When defect chalcopyrite zinc gallium selenide(101) is calculated with r²SCAN, the surface energy is 0.48 J/m2.
We ran r²SCAN on NaBiO2(010) [#15] and found that its surface energy is 0.22 J/m2.
We ran r²SCAN on the (10-11) surface of ZrTiCr2Ge2 [P-62m] and found that its surface energy is 1.87 J/m2.
When the (112) surface of Na5LiB6O12 [P1] is calculated with r²SCAN (remark: perhaps lowered by a distortion), the surface energy is 0.64 J/m2.
When the (10-14) surface of NaFeO2 [R32] is calculated with r²SCAN (remark: perhaps lowered by a distortion), the surface energy is 0.83 J/m2.
We ran r²SCAN on Cs35Au36(10-10) [#187] and found that its surface energy is 0.19 J/m2.
We ran r2SCAN+rVV10 on CsRb2TlAt4(12-38) [#166] and found that its surface energy is 0.20 J/m2.
We ran r2SCAN+U on SrGdMnFeO6(001) [#4] and found that its surface energy is 1.27 J/m2.
We ran r²SCAN on the (012) face of PrH3 (praseodymium trihydride) [#59] and found that its surface energy is 0.76 J/m2.
We ran r²SCAN on PdTiO4(010) [#65] and found that its surface energy is 1.11 J/m2.
We ran r²SCAN on Mn3Ni24Ge5(111) [#221] and found that its surface energy is 1.84 J/m2.
When the (101) surface of Tl2Sb2TeSeS2 [P-1] is calculated with r2SCAN+rVV10 (remark: perhaps lowered by a distortion), the surface energy is 0.26 J/m2.
When the (310) surface of A15 Nb3Al [Pm-3n] is calculated with GGA-PBEsol, the surface energy is 2.35 J/m2.
We ran r2SCAN+rVV10 on the (101) face of SrTe (strontium telluride) [#129] and found that its surface energy is 0.45 J/m2.
When SrMn2GaGe(104) [#107] is calculated with r²SCAN, the surface energy is 1.09 J/m2.
When ZrCo3(11-20) [#166] is calculated with r²SCAN, the surface energy is 2.31 J/m2.
We ran r²SCAN on Ni13Pt2(001) [#2] and found that its surface energy is 2.08 J/m2.
When Sr2Os2O7(100) [#227] is calculated with r²SCAN, the surface energy is 1.26 J/m2.
When NbWFe4(0001) [#186] is calculated with r²SCAN, the surface energy is 2.77 J/m2.
We ran r²SCAN on the (110) surface of Co7Ge3 [C2/m] and found that its surface energy is 1.61 J/m2.
We ran r2SCAN+rVV10 on the (103) surface of MgMo3Co4Ge4 [I-42m] (no spin) and found that its surface energy is 2.76 J/m2.
We ran r2SCAN+rVV10 on In8SbAs7(311) [#216] and found that its surface energy is 0.79 J/m2.
We ran r²SCAN on the (011) surface of Zn2SiO4 [Imma] and found that its surface energy is 0.79 J/m2.
We ran r²SCAN on K5AgS2(103) [#140] and found that its surface energy is 0.21 J/m2.
We ran r²SCAN on Na8TiO6(001) [#82] (remark: perhaps lowered by a distortion) and found that its surface energy is 0.48 J/m2.
When the (110) surface of BiGaO3 [Cm] is calculated with r²SCAN, the surface energy is 0.81 J/m2.
When the (111) surface of Ti2Fe2C [Fd-3m] is calculated with r²SCAN, the surface energy is 2.14 J/m2.
When Y2CdS4(001) [#119] is calculated with r²SCAN, the surface energy is 0.60 J/m2.
When Co3Zn3C(311) [#227] (nonmagnetic calculation) is calculated with GGA-PBEsol (remark: perhaps lowered by a distortion), the surface energy is 1.48 J/m2.
When TiGeSb2S6(10-13) [#182] is calculated with r2SCAN+rVV10 (remark: perhaps lowered by a distortion), the surface energy is 0.23 J/m2.
When the (11-22) surface of AlB2-type MnB2 [P6/mmm] is calculated with r²SCAN, the surface energy is 1.90 J/m2.
When BaReO3(110) [#221] is calculated with r²SCAN (remark: may be polar), the surface energy is 1.80 J/m2.